We ran vdW-DF2 on a rhodium-on-gallium substitution (Rh_Ga) in B2 GaCo in Pm-3m (substitution level 1/16) and found that its density of states within about 0.4 eV of the Fermi level is 0.704 states/eV per atom.
We ran r2SCAN+D3(BJ) on TiZrHfTe6 in Cm and found that its density of states within about 0.4 eV of the Fermi level is 0.341 states/eV per atom.
We ran HSE06 on Pb substituting for Al in Ti2AlC MAX phase in P63/mmc (25% Pb) and found that its density of states within about 0.4 eV of the Fermi level is 0.263 states/eV per atom.
When a gallium-on-germanium substitution (Ga_Ge) in CuGePS in R3m (substitution level 1/13) is calculated with N12, the density of states within about 0.4 eV of the Fermi level is 0.160 states/eV per atom.
When a silicon-on-oxygen substitution (Si_O) in magnetite (ferrosoferric oxide) (doped with 6.25% silicon) is calculated with HSE06, the density of states within about 0.4 eV of the Fermi level is 0.028 states/eV per atom, the spin polarisation near the Fermi level is -99.28 %, the net spin moment of the cell is 46 μB and the largest spin moment on one atom is 4.126 μB.
When GaAl15Co4Rh4Ir8 in R3m is calculated with HISS, the density of states within about 0.4 eV of the Fermi level is 0.245 states/eV per atom.
We ran r2SCAN+D3(BJ)-ATM+SOC on ordered Zr0.5Ti1.5N in Amm2 and found that its density of states within about 0.4 eV of the Fermi level is 0.484 states/eV per atom.
We ran r²SCAN on VMo3Te8 in Pmm2 and found that its density of states within about 0.4 eV of the Fermi level is 0.341 states/eV per atom, its spin polarisation near the Fermi level is -11.54 % and its largest spin moment on one atom is 1.249 μB.
We ran PBEsol on ZnCoRhTa in I-4m2 and found that its density of states within about 0.4 eV of the Fermi level is 0.408 states/eV per atom.
We ran r²SCAN on a silicon-on-antimony substitution (Si_Sb) (5-fold site) in uranium diantimonide in P4/nmm (substitution level 1/16) (remark: doubtful: the cells may be in different spin or electronic states, so their differences needn't come from the stated change) and found that its density of states within about 0.4 eV of the Fermi level is 0.924 states/eV per atom.
When a neutral iridium vacancy (V_Ir) in AlCuPtIr in F-43m (32-atom host supercell) is calculated with BEEF-vdW, the density of states within about 0.4 eV of the Fermi level is 0.415 states/eV per atom.
We ran SG4 on AlMo4W2Ti in R-3m and found that its density of states within about 0.4 eV of the Fermi level is 0.805 states/eV per atom.
When a boron-on-carbon substitution (B_C) (site 2 of 2) in MoTiC in R3m (substitution level 1/8) is calculated with WC, the density of states within about 0.4 eV of the Fermi level is 0.764 states/eV per atom.
We ran HSE03 on a molybdenum-on-gold substitution (Mo_Au) in Sn4AuNi2 in R-3m (substitution level 1/4) and found that its density of states within about 0.4 eV of the Fermi level is 0.345 states/eV per atom.
When GaZr4C2P in P-6m2 is calculated with PBEsol, the density of states within about 0.4 eV of the Fermi level is 0.429 states/eV per atom.
We ran PBEsol on Sn substituting for Ge (10-fold site) in LaGe5 in Immm (1 in 20) and found that its density of states within about 0.4 eV of the Fermi level is 0.419 states/eV per atom.